Computed values

Q: What does PBEsol give for Ag2 S3 Si1 (space group P21/c, #14)?
A: The volume is 20.5 Å3/atom.

Q: What does PBEsol give for Cd1 Pb2 S1 Se2 (space group I4mm, #107)?
A: The enthalpy of formation is -0.50 eV atom⁻¹.

Q: What does HSE06 give for Cr1 O2 S3 Sb2 (space group I4/mmm, #139) (no spin)?
A: The calculated energy gap is 0.00 eV.

Task: estimate the HSE06+D3 result for H14 O5 Si6 (space group C2, #5) (at 3 GPa) (remark: doubtful).
Answer: m_h* (harmonic average over directions) 1.912 m_0